Formula, Space group, Method, Remark, Result
triclinic C2H3AgN3O4Re, "P-1, No. 2", HSE06 hybrid DFT, -, calculated min. direct gap 4.08 eV; calculated Eg (with SOC) 3.98 eV; calculated direct band gap with SOC 4.04 eV
monoclinic AuLa8Zn2, "C2/m, No. 12", r2SCAN meta-GGA, -, spectral reflectance R(λ) at 450 nm 66 %; spectral reflectance R(λ) at 550 nm 70 %; spectral reflectance R(λ) at 633 nm 68 %; spectral reflectance R(λ) at 650 nm 68 %
langbeinite-type Ba2O12Si3Zr2, -, r2SCAN meta-GGA, -, volume per atom 15 Å³ per atom
tetragonal RuZn, "P4/nmm, No. 129", r2SCAN meta-GGA, -, Vzz(Ru) -1.32 ×10²¹ V/m²; quadrupole asymmetry parameter for ruthenium 0.00; size of the Ru NMR quadrupolar coupling CQ 14.7 MHz; highest ν_NQR(Ru) 4.41 MHz; Vzz(Zn) 1.13 ×10²¹ V/m²; quadrupole asymmetry parameter for zinc 0.00
CaMg3Ag2, P6/mmm, r2SCAN meta-GGA, -, ⟨q_Bader⟩(Ca) 1.40 e; ⟨q_Bader⟩(Mg) 1.20 e; ⟨q_Bader⟩(Ag) -2.50 e
MoPd2Au, P4/mmm, r2SCAN meta-GGA, "metallic, and in good metals electrons carry most of the heat", electron thermal conductivity at 300 K via the Wiedemann–Franz relation (PBEsol including spin–orbit interaction) 76 W m⁻¹ K⁻¹; Pugh's ratio B/G 2.81; longitudinal elastic wave velocity (vl) 4.64 km s⁻¹; shear sound velocity 2.28 km s⁻¹; vm 2.56 km s⁻¹; Debye temperature 305 K; minimum phonon thermal conductivity 0.82 W m⁻¹ K⁻¹
monoclinic CeLi2Sc2Se6, "C2/m, No. 12", r2SCAN meta-GGA, -, Vzz(Sc) 0.62 ×10²¹ V/m²; quadrupole asymmetry parameter for scandium 0.01; size of the Sc NMR quadrupolar coupling CQ 3.31 MHz; highest ν_NQR(Sc) 0.710 MHz
Ca2CoNbO6, P21/c, r2SCAN+U, -, Pugh's ratio B/G 1.80; longitudinal elastic wave velocity (vl) 8.24 km s⁻¹; shear sound velocity 4.66 km s⁻¹; vm 5.18 km s⁻¹; Debye temperature 693 K; minimum phonon thermal conductivity 2.0 W m⁻¹ K⁻¹
orthorhombic ordered Sr0.5Ca3.5Mn3TiO12, "Amm2, No. 38", HSE06 hybrid DFT, -, largest unsigned sphere-projected magnetic moment among manganese sites 2.56 μ_B
orthorhombic AlCl6Tl3, "Cmc21, No. 36", r2SCAN+rVV10, -, me*[001] 0.95 m₀; electron m* (∥ a) 1.0 m₀; effective mass of electrons along the crystallographic b axis 1.1 m₀
VW4Mo, P-3m1, r2SCAN meta-GGA, -, V 3d partial density of states at the Fermi level per eV per V atom 0.47; W 5d partial density of states at the Fermi level per eV per W atom 0.26; Mo 4d partial density of states at the Fermi level per eV per Mo atom 0.29
tetragonal Ni5V4, "I4/mmm, No. 139", r2SCAN meta-GGA, -, 400–700 nm absorption cross section per volume of a sphere in water in the small-particle limit 8.7 μm²/μm³; 700–1350 nm absorption cross section per volume of a sphere in water in the small-particle limit 3.1 μm²/μm³